Simulation summary

Calculations on the etch reaction NiO(s) + 2 CH3COOH(g) → Ni(CH3COO)2(g) + H2O(g) of solid NiO (Fm-3m) with ωB97M-V//r²SCAN+rVV10 (remark: only r2SCAN+rVV10 has a lab check's verdict; a structure isn't fully relaxed; another spin state is close in energy) yield a net reaction energy per atom removed of 1.36 eV.

Calculations on wurtzite GaN with Lu on 8.33% of the cation sites ((0001) film at +2% biaxial strain, one quasi-random Ga44Lu4N48 cell, lowest unconstrained path found for polarization reversal in 48 formula units) with r²SCAN+rVV10 (remark: not checked against measurements) yield a polarisation switching barrier of 98.0 meV per formula unit.

Calculations on Mo(CO)₆ on the Ge(100)-(2×1):Cl surface, one Cl on every dimer atom (coverage 0.78 per nm², intact) with rev-vdW-DF2//r²SCAN+rVV10 (remark: not checked against measurements) yield an adsorption energy E$_{ads}$ (negative = exothermic) of -0.31 eV.

With ωB97X-D3(BJ), we obtain for gaseous Sc(OH) (name: hydroxoscandium) a vibrational zero-point energy of 0.330 eV.

With HSE06 (partly with r²SCAN force constants) + T-matrix and Boltzmann transport, we obtain for P on In's site in bixbyite In2O3 (Ia-3) (C2-symmetric In site, charge +2, no free-carrier scattering, 1e20 defects/cm³) (remark: the same calculation in r2SCAN missed its lab check on dopants that give free carriers) a mean rate of pure mass-difference scattering of phonons by defects at 0.5 THz of 0.0076 ns⁻¹, a mean rate of pure mass-difference scattering of phonons by defects at 1 THz of 0.11 ns⁻¹, a mean rate of pure mass-difference scattering of phonons by defects at 1.5 THz of 0.55 ns⁻¹, a mean rate of pure mass-difference scattering of phonons by defects at 2 THz of 1.6 ns⁻¹, a mean rate of pure mass-difference scattering of phonons by defects at 3 THz of 8.3 ns⁻¹ and a mean rate of pure mass-difference scattering of phonons by defects at 4 THz of 30 ns⁻¹.

Calculations on the first transition state in the aqueous cleavage of the In-O bond of In(OH)2(H2O)-OZn(OH)(H2O)2 (a cluster model of an oxide of In, Ga, Zn or Sn, such as IGZO or ITO) by oxalic acid (3 further explicit waters, etchant at 1 mol/L, a path on which the metal first binds the new group; at this point: In-O forms) with ωB97M-V/SMD//B3LYP-D4 yield a WBI of the In–O bond to the leaving group of 0.43, an IAO partial charge of the central In of 1.57 e, an IAO partial charge of the leaving oxygen atom of -1.01 e and a Wiberg bond index of the forming In–O bond of 0.07.

With r2SCAN, we obtain for an In atom (bonded to 5 O; 2.74 Å from the defect) at interstitial H (charge -1; as a hydroxyl; nearest metals In at 2.7 Å, In at 2.8 Å, In at 2.8 Å, Ga at 2.8 Å and Ga at 2.9 Å) in a-InGaZnO$_4$ at a low density of 4.75 g/cm³ (remark: such values missed their lab check, which had only other elements; a learned potential made the glass; it may ionize in a larger cell; metals trap two of the electrons, and in HSE06 such forms are almost never as stable as charge +1; includes a lasting rearrangement of the glass) a nuclear quadrupole interaction constant C_Q(¹¹⁵In) of -385 MHz and a quadrupole asymmetry parameter η of 0.52.

Calculations on HF attack on cluster-modeled low-k organosilicate (SiF$_3$-CH$_3$) in water with Si-C bond rupture (6 further explicit waters, etchant at 1 mol/L, associative path) with r²SCAN-D4/SMD//B3LYP-D4 (remark: this method missed its lab check) yield an activation free energy at 25 °C (largest rise from the reactants or any earlier minimum) of 128.7 kJ mol⁻¹ and a log10 of the Eyring rate constant per bond (s⁻¹) at 25 °C and 1 M etchant of -9.8.

With r²SCAN+rVV10, we obtain for the band of the twist of CH2 bonded to C and N (mixed with the wag of CH2 bonded to C and N; the higher in wavenumber of 2 such; 3 modes per cell) at the reacting site after the step Hf(NEtMe)4 → Hf(NEtMe)3* + NEtMe* on bare beta-Si$_3$N$_4$ (0001) (1.5 nm² cell) (remark: such values missed their lab check in r2SCAN+rVV10; the product may have lower forms) a lowest harmonic frequency in the band of 1325 cm-1 and a harmonic wavenumber of the highest mode in the band of 1340 cm-1.

Calculations on Ti-alloyed polar Pca2₁ HfO$_2$ with Ti on 6.25% of cation sites (stress-free, one quasi-random Hf30Ti2O64 cell, uniform polarization reversal through the tetragonal structure) with HSE06 on r²SCAN+rVV10 geometries (remark: not checked against measurements) yield a polarisation switching barrier of 68.0 meV per formula unit.

Calculations on the etch step (*Si)SiI3 + I(g) → *Si• + SiI4(g) (I• breaking the last Si-Si back bond; once the site has reacted with 2 HI) on Si(100)-(2×1), with one H on each dimer atom (1.18 nm² cell) with r²SCAN+rVV10 (remark: not checked against measurements; its electronic state is in doubt; other bonds change too; without the halogen atom's spin-orbit coupling) yield a ΔE from separated reactants to adsorbed products, prior to desorption of -1.48 eV.

Calculations on the reaction Mo(cht)(CO)3 → C10H7MoO3* + H* (by C-H scission; Mo(cht)(CO)3 = tricarbonyl(cycloheptatriene)molybdenum) on Cu(111) (clean surface) (0.88 nm² cell) with RPBE//r²SCAN+rVV10 (remark: not checked against measurements) yield an E(adsorbed products) − E(separated reactants) of 1.88 eV.